| formula | space group | system | theory | remark | vacuum work function [eV] |
|---|---|---|---|---|---|
| LaAuInGa2 | - | film with its surfaces parallel to the (100) planes, thickness ≈ 9 Å, indexed as {100} in the underlying tetragonal cell, Tl substituted for the outermost Ga | DFT (r2SCAN) | - | 4.07 |
| (100) La2Zn2In surface | P4/mbm, tetragonal | 14.4 Å thick layer | N12 | - | 2.44 |
| (10-10) In3Sb2 surface | P-3m1, trigonal | 12.7 Å thick layer | MGGAC | - | 4.46 |
| (110) Zr4Co surface | Ibam, orthorhombic | 10.9 Å thick layer | HSE12s | - | 3.14 |
| (0001) Ta3Te4 surface | P6_3/m, hexagonal | 7.1 Å thick layer | DFT (r2SCAN) | - | 4.74 |
| HfCoAs | Pnma | (010) surface, 9.4 Å film | DFT-PBEsol | - | 4.29 |
| Au4AgSn | - | film with its surfaces parallel to the (010) planes, film thickness ~13 Å, plane indexed on the ordered lattice | sX-LDA | - | 4.80 |
| (11-20) TiCo2P2 surface | P-3m1, trigonal | 3.6 Å thick layer | DFT (r2SCAN) | - | 4.55 |
| (110) ScSbSe surface | P4/nmm, tetragonal | 10.7 Å thick layer | DFT (r2SCAN) | doubtful | 3.67 |
| TaPd2 | I4/mmm | (001) surface, 8.4 Å film | hybrid DFT (HSE06) | - | 5.28 |
| (10-10) Sc3PdAl3Si2 surface | P-62m, hexagonal | 17.1 Å thick layer | r2SCAN+D3(BJ) | - | 3.29 |
| (110) LaYAgZn surface | F-43m, cubic | 15.5 Å thick layer | DFT-PBEsol | - | 3.15 |